Calculated properties

Mo3ReS6Te2 (Cm) was studied in mBEEF, where its density of states within about 0.4 eV of the Fermi energy equals 0.241 states/eV per atom.
Within HSE06, BaAg2GaSe4 (I-42m) is found to have a mean atomic volume of 26 Å3/atom.
Within PBE0, Hg8SSe7 (P3m1) (lattice parameters set to Cd8SSe7 values) (remark: doubtful: the k-mesh, or the interpolation on it, may be too coarse) is found to have a calculated bandgap energy of 0.3 eV.
CuMnS2 (P63/mmc) (lattice parameters set to CuCoS2 values) was studied in PBEsol+SOC, where its density of states within about 0.2 eV of the Fermi energy equals 0.334 states/eV per atom, its maximum local spin moment equals 1.960 μ_B and its maximum absolute site-resolved orbital moment m_orb equals 0.009 μ_B.